T2-B$_{2}$Nb$_{5}$Si; DFT-r2SCAN; volumetric mass density: 7.52 g/cm^3; E$_{compound}$ − E$_{competing}$ phases: -25 meV per atom; E$_{coh}$ per atom: 6.88 eV atom⁻¹; electronic DOS g(E$_{F}$): 0.37 per eV per atom
orthorhombic LiORb in Pnma, #62; rev-vdW-DF2; volumetric mass density: 3.54 g/cm^3; E$_{compound}$ − E$_{competing}$ phases: -4 meV per atom
triclinic Cu$_{2}$Se$_{3}$SnTeZn in P1, #1; DFT-r2SCAN; volumetric mass density: 5.74 g/cm^3; E$_{compound}$ − E$_{competing}$ phases: 24 meV per atom; E$_{coh}$ per atom: 3.21 eV atom⁻¹
antiperovskite trisodium oxybromide; DFT-r2SCAN; volumetric mass density: 2.93 g/cm^3; E$_{compound}$ − E$_{competing}$ phases: -6 meV per atom; E$_{coh}$ per atom: 3.04 eV atom⁻¹
hexagonal BO$_{3}$SbSr$_{3}$ in P6$_{3}$/mmc, #194; DFT-r2SCAN; volumetric mass density: 4.35 g/cm^3; E$_{compound}$ − E$_{competing}$ phases: -56 meV per atom; E$_{coh}$ per atom: 5.42 eV atom⁻¹
orthorhombic titanium(IV) oxysulfate in Pnma, #62; DFT-r2SCAN; volumetric mass density: 2.76 g/cm^3; E$_{compound}$ − E$_{competing}$ phases: 6 meV per atom; E$_{coh}$ per atom: 5.33 eV atom⁻¹; vs expt.: TiO(SO4) (orthorhombic, Pmn21): density 2.96 g/cm³
monoclinic Ni$_{3}$O$_{8}$Zn$_{2}$ in C2/m, #12; r2SCAN+U; volumetric mass density: 5.73 g/cm^3; E$_{compound}$ − E$_{competing}$ phases: 81 meV per atom
rhombohedral indium zinc sulfide in R3m, #160; r2SCAN+rVV10; volumetric mass density: 4.42 g/cm^3; E$_{compound}$ − E$_{competing}$ phases: 78 meV per atom; E$_{coh}$ per atom: 3.51 eV atom⁻¹; vs expt.: ZnIn2S4 ((III)a layered polytype, R3m): density 4.42 g/cm³
Al2Hf5N3 in R-3m; DFT-r2SCAN; volumetric mass density: 11.09 g/cm^3; E$_{compound}$ − E$_{competing}$ phases: 33 meV per atom; E$_{coh}$ per atom: 6.65 eV atom⁻¹; electronic DOS g(E$_{F}$): 0.34 per eV per atom
YZnAlGe2 in P3m1; DFT-r2SCAN; volumetric mass density: 5.31 g/cm^3; E$_{compound}$ − E$_{competing}$ phases: -34 meV per atom; E$_{coh}$ per atom: 3.91 eV atom⁻¹; electronic DOS g(E$_{F}$): 0.16 per eV per atom
tetragonal CdCu$_{2}$Se$_{4}$Si in P$\bar{4}$2m, #111; DFT-r2SCAN; volumetric mass density: 5.38 g/cm^3; E$_{compound}$ − E$_{competing}$ phases: 40 meV per atom; E$_{coh}$ per atom: 3.39 eV atom⁻¹
Rb5GdMo4O16 in P2/m; r2SCAN+U; volumetric mass density: 4.35 g/cm^3; E$_{compound}$ − E$_{competing}$ phases: 2 meV per atom
triclinic Ag$_{9}$AlS$_{6}$ in P1, #1; DFT-r2SCAN; volumetric mass density: 6.28 g/cm^3; E$_{compound}$ − E$_{competing}$ phases: 1 meV per atom; E$_{coh}$ per atom: 3.27 eV atom⁻¹
trigonal Cd$_{2}$O$_{7}$Rb$_{2}$Si$_{2}$ in P$\bar{3}$1m, #162; r2SCAN+rVV10; volumetric mass density: 5.40 g/cm^3; E$_{compound}$ − E$_{competing}$ phases: 6 meV per atom; E$_{coh}$ per atom: 4.92 eV atom⁻¹
delta-Al$_{3}$Ni$_{2}$; DFT-r2SCAN; volumetric mass density: 4.87 g/cm^3; E$_{compound}$ − E$_{competing}$ phases: -25 meV per atom; E$_{coh}$ per atom: 4.66 eV atom⁻¹; electronic DOS g(E$_{F}$): 0.23 per eV per atom; vs expt.: density 4.787 g/cm³ (X-ray)
Al2GeS in I-42d; r2SCAN+rVV10; volumetric mass density: 3.03 g/cm^3; E$_{compound}$ − E$_{competing}$ phases: 47 meV per atom; E$_{coh}$ per atom: 4.16 eV atom⁻¹
tetragonal Al$_{3}$LaZn in I4mm, #107; DFT-r2SCAN; volumetric mass density: 4.67 g/cm^3; E$_{compound}$ − E$_{competing}$ phases: -17 meV per atom; E$_{coh}$ per atom: 3.71 eV atom⁻¹; electronic DOS g(E$_{F}$): 0.28 per eV per atom
CsSn6Te8 in C2/m; r2SCAN+rVV10; volumetric mass density: 5.73 g/cm^3; E$_{compound}$ − E$_{competing}$ phases: 17 meV per atom; E$_{coh}$ per atom: 3.15 eV atom⁻¹; electronic DOS g(E$_{F}$): 0.49 per eV per atom
tetragonal Cu$_{2}$GeMgTe$_{4}$ in I$\bar{4}$2m, #121; DFT-r2SCAN; volumetric mass density: 5.36 g/cm^3; E$_{compound}$ − E$_{competing}$ phases: 28 meV per atom; E$_{coh}$ per atom: 3.14 eV atom⁻¹
tetragonal Mg$_{30}$O$_{32}$SnZn in P4/mmm, #123; r2SCAN+U; volumetric mass density: 3.85 g/cm^3; E$_{compound}$ − E$_{competing}$ phases: 65 meV per atom
tetragonal O$_{5}$Sc$_{4}$ in I4/m, #87; DFT-r2SCAN; volumetric mass density: 4.13 g/cm^3; E$_{compound}$ − E$_{competing}$ phases: 89 meV per atom; E$_{coh}$ per atom: 6.85 eV atom⁻¹; electronic DOS g(E$_{F}$): 0.33 per eV per atom
orthorhombic AlB$_{2}$Fe$_{6}$ in Immm, #71; DFT-r2SCAN; volumetric mass density: 6.85 g/cm^3; E$_{compound}$ − E$_{competing}$ phases: 89 meV per atom; E$_{coh}$ per atom: 5.03 eV atom⁻¹; electronic DOS g(E$_{F}$): 0.50 per eV per atom
zinc-blende beryllium sulphide in F$\bar{4}$3m, #216; DFT-r2SCAN; volumetric mass density: 2.36 g/cm^3; E$_{compound}$ − E$_{competing}$ phases: -1222 meV per atom; E$_{coh}$ per atom: 4.60 eV atom⁻¹; vs expt.: density 2.36 g/cm³ (ZnS type), cohesive energy 824 kJ/mol (heats of formation)
monoclinic iron sulfarsenide in P2$_{1}$/c, #14; r2SCAN+rVV10; volumetric mass density: 6.39 g/cm^3; E$_{compound}$ − E$_{competing}$ phases: -36 meV per atom; E$_{coh}$ per atom: 4.09 eV atom⁻¹; vs expt.: density 6 g/cm³ (arsenopyrite, given as specific gravity)
Y2Cu2Ge3 in Cmcm; DFT-r2SCAN; volumetric mass density: 6.83 g/cm^3; E$_{compound}$ − E$_{competing}$ phases: 12 meV per atom; E$_{coh}$ per atom: 4.63 eV atom⁻¹; electronic DOS g(E$_{F}$): 0.22 per eV per atom
Zr9Cr4Fe in P63/mmc; DFT-r2SCAN; volumetric mass density: 6.40 g/cm^3; E$_{compound}$ − E$_{competing}$ phases: 78 meV per atom; E$_{coh}$ per atom: 4.93 eV atom⁻¹; electronic DOS g(E$_{F}$): 0.75 per eV per atom
orthorhombic HfMoTc in Cmcm, #63; r2SCAN+rVV10; volumetric mass density: 11.96 g/cm^3; E$_{compound}$ − E$_{competing}$ phases: 100 meV per atom; E$_{coh}$ per atom: 6.72 eV atom⁻¹; electronic DOS g(E$_{F}$): 0.86 per eV per atom
tetragonal La$_{10}$O$_{3}$Sn$_{4}$ in I4/mmm, #139; DFT-r2SCAN; volumetric mass density: 6.80 g/cm^3; E$_{compound}$ − E$_{competing}$ phases: 23 meV per atom; E$_{coh}$ per atom: 5.17 eV atom⁻¹; electronic DOS g(E$_{F}$): 0.87 per eV per atom
tetragonal Hf$_{4}$IrTl in P4/mmm, #123; vdW-DF-cx; volumetric mass density: 15.26 g/cm^3; E$_{compound}$ − E$_{competing}$ phases: 26 meV per atom; electronic DOS g(E$_{F}$): 0.63 per eV per atom
hexagonal sodium ferrite in P6$_{3}$/mmc, #194; r2SCAN+U; volumetric mass density: 4.31 g/cm^3; E$_{compound}$ − E$_{competing}$ phases: 15 meV per atom; vs expt.: NaFeO2 (phase not stated): density 4.05 g/cm³
orthorhombic Ba$_{3}$GaZn in Amm2, #38; rev-vdW-DF2; volumetric mass density: 4.68 g/cm^3; E$_{compound}$ − E$_{competing}$ phases: 47 meV per atom; electronic DOS g(E$_{F}$): 0.87 per eV per atom
GdPt3 in Pm-3m; DFT-r2SCAN; volumetric mass density: 17.64 g/cm^3; E$_{compound}$ − E$_{competing}$ phases: -24 meV per atom; E$_{coh}$ per atom: 6.27 eV atom⁻¹; electronic DOS g(E$_{F}$): 0.69 per eV per atom